Simulation summary

crystal	space group	system	functional	remark	result	experiment
Y₂ScInN	P4/mmm, No. 123	-	PBEsol	without LO-TO splitting	ω_max(Γ) 442 cm⁻¹	-
Ca₄Au₄Si₃Ge	R3, No. 146	-	HSE06	-	calculated VBM–CBM gap 0.00 eV	-
In₃AlN₃As	Pm, No. 6	+1.2% biaxial strain in the (100) plane	PET-OMat-S+D3(BJ) (machine-learned potential)	-	cell volume per atom 17.3 Å³/atom	-
Sn2Ge5S7	R-3m	-	PBEsol	-	formation energy per atom -0.32 eV/atom	-
Co₆N	P3̄1m, No. 162	-	PBEsol	doubtful	mean density of states in a window of roughly ±0.2 eV centred on E_F 1.216 states/eV per atom	-
ZrCo₆Si₆	P6/mmm, No. 191	+3.38% shear strain between [1-100] and [0001]	r2SCAN	-	mean nearest-neighbor separation 2.327 angstrom; minimum distance from Zr to its nearest neighbors 2.573 angstrom; d_max from Zr to its first coordination shell 3.118 angstrom	-
C₈H₈ClNO₆	P1̄, No. 2	at 2 GPa	SCAN+rVV10	-	calculated minimum vertical band gap 3.008 eV	-
CmSe₂	P4/nmm, No. 129	-	r2SCAN	-	formation energy per atom -1.74 eV/atom	-
ordered W₀.₂₅Mo₀.₇₅	Fm3̄m, No. 225	at 5 GPa	PBEsol+DMFT	-	maximum PM-phase persistent d-shell moment 0.074 μ_B; largest instantaneous d-electron local moment 1.741 μ_B; QP mass enhancement 1.074	-
thiourea (CH₄N₂S) phase VI	Pnma, No. 62	at 3 GPa	r2SCAN+D3(BJ)	-	electron effective mass 1.65 m₀	-
CrPd₃	I4/mmm, No. 139	at 2.5 GPa	PET-OMat-S (machine-learned potential)	-	cell volume per atom 14.6 Å³/atom	-
WSe2	P-6m2	+3% biaxial strain in the (0001) plane, other dimensions held	GFN1-xTB (tight binding)	doubtful: it relaxed to a cell whose proportions differ from the given one's by over 8%	electron effective mass 0.82 m₀	-
Hf4TiAl3	Fmmm	-	SevenNet-l3i5 (machine-learned potential)	-	G_Hill 29.15 GPa; Hill Young's modulus E_H 80.82 GPa; ν_H 0.386; longitudinal wave velocity of the polycrystalline aggregate 4.142 km s⁻¹; aggregate shear-wave velocity V_S 1.784 km s⁻¹; elastic Debye temperature θ_D 224.5 K	-
Eu₂Zn₇Al	P4̄m2, No. 115	+2% uniaxial strain along [110], other dimensions held	HSE06	-	magnetic moment 1.46 μB per atom	-
Cu2HgGeTe4	C2	-	LDA	doubtful: it includes the strain energy of another functional's geometry	configurational energy (I4̄2m ordering taken as zero) 10.32 meV/atom	-
β-USi₂	-	-	WC	-	magnetic moment 0.49 μB per atom	-
HfNiGe	P4/nmm, No. 129	on the lattice of TaNiGe	PBEsol	-	mean density of states in a window of roughly ±0.2 eV centred on E_F 0.502 states/eV per atom	-
In₄B₂As₅Sb	P3m1, No. 156	-	SevenNet-0 (machine-learned potential)	-	cell volume per atom 24.6 Å³/atom	-
Sr₅Ag	P4/mmm, No. 123	-	SevenNet-0 (machine-learned potential)	-	formation energy per atom -0.10 eV/atom	-
MoTaS2Se2	P-6m2	+1.6% biaxial strain in the (0001) plane	r2SCAN+D3(BJ)	-	cell parameter a 3.364 angstrom; unit-cell edge length c 12.52 angstrom; D_calc 6.753 g cm⁻³; mean nearest-neighbor separation 2.508 angstrom; minimum distance from Ta to its nearest neighbors 2.477 angstrom; d_max from Ta to its first coordination shell 2.477 angstrom	-
W₂CoRh	P1, No. 1	P1 order with 67% unlike pairs	r2SCAN	-	cell parameter a 5.128 angstrom; unit cell dimension b 5.430 angstrom; unit-cell edge length c 6.909 angstrom; D_calc 15.95 g cm⁻³; mean nearest-neighbor separation 2.604 angstrom	-
Ru₂CoAl₂	I4/mmm, No. 139	-	HSE06	-	formation energy per atom -0.52 eV/atom	-
chalcopyrite CdSiAs2	I-42d	-	LAK	-	formation energy per atom -0.20 eV/atom	formation enthalpy -74.5 kJ/mol, or -0.193 eV/atom
Ta₈Sb	I4/mmm, No. 139	-	HSE06	-	mean density of states in a window of roughly ±0.2 eV centred on E_F 0.714 states/eV per atom	-